Simulation summary

Within optB86b-vdW on r2SCAN geometries, Ru impurity in OsAl (Pm-3m) (Δμi ≤ 0 and vacancy E_f ≥ 0 as the only bounds on the rich limits, no limits from other compounds) (remark: the same calculation in r2SCAN missed its lab check; this route is in doubt) is found to have an equilibrium activation energy for diffusion by the Os vacancy mechanism, relative to its most stable site (Os-rich limit) of 4.12 eV, an Os-rich equilibrium activation enthalpy of diffusion via V_Al, with its most stable site as the zero of energy of 7.45 eV, an Al-rich equilibrium activation enthalpy of diffusion via V_Os, with its most stable site as the zero of energy of 3.38 eV and an equilibrium activation energy for diffusion by the Al vacancy mechanism, relative to its most stable site (Al-rich limit) of 9.66 eV.